Computed values

We ran r2SCAN+rVV10 on a substrate-free HfO₂ film 2 cation layers thick, cut parallel to the (001) plane of the tetragonal P42/nmc crystal (indexed using lattice constants 3.6 × 3.6 × 5.2 Å, uncoated, symmetry-restricted variable-cell relaxation in plane, as-cut area basis) (remark: the same calculation in HSE06 missed its lab check; keeps its phase only while its symmetry is held; the k-mesh can miss a band edge) and found that its ionization energy from the bulk VBM averaged over both surfaces is 8.10 eV. We ran r2SCAN+rVV10 on a free-standing (111) slab of monoclinic (P21/c) Hf₀.₅Zr₀.₅O₂ with 5 cation layers (49 Å² in-plane cell with alternate Hf and Zr layers, 2 O replaced by 2 × 2 F at each of the two surfaces) (remark: the same calculation in HSE06 missed its lab check; the k-mesh can miss a band edge) and found that its depth of the bulk valence band maximum below the higher of the two surface vacuum levels is 8.52 eV and its ionisation energy I from bulk E_v at the face with lower E_vac is 8.46 eV.